Simulation summary

With r²SCAN, we obtain for B2Be3Mo2 (No. 65) a formation energy of -0.18 eV atom⁻¹.